Computed values

| Crystal | Symmetry | System | Method | Remark | Result | expt. |
|---|---|---|---|---|---|---|
| MgCd4Te5 | R3m | Bi substituting for Te (site 4 of 5), 1 in 20 | HSE06 | doubtful: a missing or small moment may come from starting with too little spin, or none | net spin magnetization integrated over the cell 0.000 μB; largest atomic spin magnetic moment 0.000 μB | - |
| tetragonal RbMgSb | P4/nmm | (100) slab, 12.1 Å thick | LDA | - | surface formation energy 0.5 J m-2 | - |
| CuGaBr4 | I-4 | neutral Ga-on-Cu antisite, 30-atom cell | HSE06 | - | mean radial shift ⟨Δr⟩ of the defect's first neighbours (negative if inward) 0.510 angstrom; largest atomic shift in the host crystal 0.526 angstrom | - |
| monoclinic Sn₄Hg₂Se₃Te₃ | Pm | - | HSE06 | - | threshold energy for strong absorption (10 per micrometer) 1.448 eV; optical reflectance for 589 nm light 49.63 %; real part of the complex refractive index at 589 nm 4.201; k (589 nm) 2.512; real part of the complex refractive index at 193 nm 1.317; k (193 nm) 1.701 | - |
| monoclinic Ga₄Al₅InP₄Sb₆ | Cm | - | PET-OMat-S (machine-learned potential) | - | VRH shear modulus G 29.54 GPa; isotropic Young's modulus in the Voigt–Reuss–Hill (VRH) scheme 74.88 GPa; Γ-point frequency of the computational cell's topmost phonon branch 354.8 cm^-1; mixing energy relative to Ga₂Al₃P₂Sb₃ and Ga₂In₃P₂Sb₃ in the R3m structure 7.662 meV per atom; VRH Poisson's ratio 0.267; Vickers hardness H_V from an empirical formula 4.461 GPa | - |
| rhombohedral ordered InP₀.₅As₀.₅ | R3m | S atom occupying a P lattice site (SP) (site 1 of 4), 1 of 12 replaced | r²SCAN+D3(BJ)-ATM+SOC | doubtful: it includes the strain energy of another functional's geometry | substitutional energy 0.1 eV | - |
| MgAl2Se3S | Cm | - | HSE06 | - | cell volume per atom 24 A^3/atom | - |
| rhombohedral NaBS₂ | R3̄c | Pb atom occupying a Na lattice site (PbNa), 16.7% Pb doping | LC-ωPBE | doubtful | computed largest gap near E_F 4.375 eV; computed energy gap between occupied and unoccupied states 4.375 eV | - |
| zinc blende BeSe | F4̄3m | - | B3LYP | - | computed largest gap near E_F 4.139 eV; computed energy gap between occupied and unoccupied states 4.139 eV | band gap 4.2 eV |
| Zn3Sb2 | P-1 | - | LDA | - | density of states within about 0.4 eV of the Fermi energy 0.075 states/eV per atom | - |
| rhombohedral AuBi₂As | R3m | - | OFR2 | - | density of states within about 0.4 eV of the Fermi energy 0.434 states/eV per atom | - |
| FeAlSi | I4mm | - | PBEsol | - | density of states within about 0.4 eV of the Fermi energy 0.400 states/eV per atom; spin polarization P close to the Fermi level -14.03 %; largest atomic spin magnetic moment 1.004 μB | - |